Simulation summary

C<sub>22</sub>H<sub>30</sub>MnN<sub>12</sub>O<sub>8</sub> (No. 2) by r2SCAN+rVV10 -> fully spin-polarised energy range at the top of the valence band 1.72 eV, opposite-spin conduction band edge above the CBM 0.01 eV
CsGdW<sub>2</sub>O<sub>8</sub> (No. 164) by r2SCAN -> fully spin-polarised energy range at the top of the valence band 0.00 eV, opposite-spin conduction band edge above the CBM 0.20 eV
PuMg<sub>2</sub>H<sub>7</sub> (No. 92) by r2SCAN -> fully spin-polarised energy range at the top of the valence band 2.17 eV, opposite-spin conduction band edge above the CBM 1.06 eV
WPO<sub>5</sub> (No. 19) by r2SCAN+U -> fully spin-polarised energy range at the top of the valence band 2.83 eV, opposite-spin conduction band edge above the CBM 0.17 eV
Cs<sub>3</sub>La<sub>2</sub>NpTe<sub>6</sub> (No. 12) by r2SCAN+rVV10 -> fully spin-polarised energy range at the top of the valence band 0.68 eV, opposite-spin conduction band edge above the CBM 0.11 eV
Y<sub>2</sub>Co(SO<sub>4</sub>)<sub>2</sub>(TeO<sub>3</sub>)<sub>2</sub> (No. 2) by r2SCAN+U -> fully spin-polarised energy range at the top of the valence band 0.04 eV, opposite-spin conduction band edge above the CBM 0.35 eV
C<sub>28</sub>H<sub>46</sub>Mn (No. 2) by r2SCAN+rVV10 -> fully spin-polarised energy range at the top of the valence band 0.71 eV, opposite-spin conduction band edge above the CBM 1.28 eV
K<sub>2</sub>FeF<sub>6</sub> (No. 12) by r2SCAN+U -> fully spin-polarised energy range at the top of the valence band 1.03 eV, opposite-spin conduction band edge above the CBM 1.71 eV
CsCaMnCl5 (C2/c) by r2SCAN+U+rVV10 -> fully spin-polarised energy range at the top of the valence band 0.71 eV, opposite-spin conduction band edge above the CBM 0.10 eV
C<sub>4</sub>H<sub>10</sub>Cl<sub>2</sub>N<sub>2</sub>NiO<sub>2</sub> (No. 14) by r2SCAN+rVV10 -> fully spin-polarised energy range at the top of the valence band 0.05 eV, opposite-spin conduction band edge above the CBM 1.81 eV
Ba<sub>4</sub>SrU<sub>3</sub>O<sub>12</sub> (No. 5) by r2SCAN+U -> fully spin-polarised energy range at the top of the valence band 2.60 eV, opposite-spin conduction band edge above the CBM 0.42 eV
C24H32CuN4O6 (P-1) by r2SCAN+rVV10 -> fully spin-polarised energy range at the top of the valence band 0.38 eV, opposite-spin conduction band edge above the CBM 1.58 eV
RbLiNbF<sub>6</sub> (No. 163) by r2SCAN -> fully spin-polarised energy range at the top of the valence band 5.51 eV, opposite-spin conduction band edge above the CBM 0.45 eV
MgMnVF<sub>6</sub> (No. 102) by r2SCAN+U -> fully spin-polarised energy range at the top of the valence band 2.06 eV, opposite-spin conduction band edge above the CBM 0.22 eV
Rb3LaU2S6 (C2/m) by r2SCAN+rVV10 -> fully spin-polarised energy range at the top of the valence band 2.79 eV, opposite-spin conduction band edge above the CBM 0.30 eV
Mn5OF11 (P1) by r2SCAN+U -> fully spin-polarised energy range at the top of the valence band 2.42 eV, opposite-spin conduction band edge above the CBM 2.28 eV